r²SCAN+rVV10 predicts that tetragonal Na$_{2}$Tl$_{3}$I$_{3}$Br$_{2}$ (I4/mmm, no. 139) has an energy separation between the two highest valence bands of 0.21 eV.
DFT (r2SCAN) gives Pd2Au8Zn (C2/m) a nearest-neighbour Au–Zn distance of 2.81 Å, a nearest-neighbour Pd–Au distance of 2.83 Å and a NN Au–Au separation of 2.84 Å.
DFT (r2SCAN) gives rhombohedral Ba$_{2}$Ca(BO$_{3}$)$_{2}$ (R$\bar{3}$m, no. 166) an effective mass of electrons of 0.56 m₀.
r²SCAN+rVV10 gives Cs2SnTeSe2 (C2/m) an average Bader volume of Cs of 41.8 Å³, an average Bader volume of Sn of 22.9 Å³, an average Bader volume of Te of 57.7 Å³ and an average Bader volume of Se of 45.1 Å³.
DFT (r2SCAN) predicts that orthorhombic LaY$_{7}$Sc$_{2}$ (Immm, no. 71) has a C11 of 70.0 GPa, a C12 of 22.7 GPa, a C13 of 24.5 GPa, a C22 of 75.2 GPa, a C23 of 13.1 GPa and a C33 of 72.7 GPa.
r²SCAN+rVV10 gives monoclinic K$_{3}$Ca$_{2}$NpSe$_{6}$ (C2/m, no. 12) a convex hull distance ΔE$_{hull}$ of 24 meV atom⁻¹, a cohesive energy per atom of 4.12 eV/atom, a theoretical density of 4.33 g/cm3 and a SOC-corrected formation energy of -1.765 eV/atom.
DFT (r2SCAN) gives orthorhombic ZnV$_{2}$S$_{4}$ (Ima2, no. 46) an average volume per atom of 17.9 Å³/atom.
r²SCAN+rVV10 predicts that monoclinic KSeH (P2$_{1}$/m, no. 11) has an energy separation between the two highest valence bands of 0.00 eV.
r²SCAN+rVV10 predicts that Y2NiSb4 (P-4m2) has a nearest-neighbour Ni–Sb distance of 2.46 Å, a NN Sb–Sb separation of 3.04 Å and a nearest-neighbour Y–Ni distance of 3.07 Å.
DFT (r2SCAN) predicts that tetragonal VRh$_{2}$Al$_{3}$ (P4/mmm, no. 123) has an average net Bader charge per V atom of 0.07 e, an average net Bader charge per Rh atom of -2.26 e and an average net Bader charge per Al atom of 1.48 e.
DFT (r2SCAN) gives monoclinic sodium hexachloropalladate(IV) (Na$_{2}$PdCl$_{6}$) (P2$_{1}$/c, no. 14) a hole effective mass at 5 degrees from the direction perpendicular to the ab plane of 4.6 m₀, an effective mass of holes in the b direction of 9.4 m₀ and a m$_{h}$ at 5° to [100] of 18 m₀.
DFT (r2SCAN) predicts that hexagonal MgAuIn (P$\bar{6}$2m, no. 189) has an interband contribution to ε$_{2}$ at 3 eV of 8.5 and an interband contribution to ε$_{2}$ at 5 eV of 2.8.